Computed values

| Formula | System | Theory | Remark | Result |
|---|---|---|---|---|
| amorphous SiO2 with an OH coverage of 4.1 nm⁻² | etch step (*O)2SiF2 + HF(g) → (*O)SiF3 + *OH (HF breaking the Si-O back bond; once the site has reacted with 1 HF), reactant-state bonds at one Si centre: r(Si–F) = 1.57/1.57 Å, r(Si–O) = 1.61/1.61 Å, cell area = 1.45 nm² | RPBE//r²SCAN+rVV10 | not checked against measurements; one patch of a glass that a learned potential made; one site of one small amorphous model; the surface is metastable, as it has a lower form | E_ads before reaction (negative = bound) -0.33 eV; reaction energy from the separated reactants to the product -0.37 eV; lowest reaction energy found among the sites, separated reactants to product -0.44 eV |
| mono-Cl-terminated Si(100)-(2×1) (one Cl bonded to each dimer atom) | etch step (*Ge)2(*SiCl)SiCl + Cl(g) → (*Ge)2SiCl2 + *SiCl• (Cl• breaking the Si-Si dimer bond; Ge in place of two of the site's Si neighbours), 1.18 nm^2 surface supercell | r²SCAN+rVV10 | not checked against measurements; without the halogen atom's spin-orbit coupling | E_ads before reaction (negative = bound) -0.30 eV |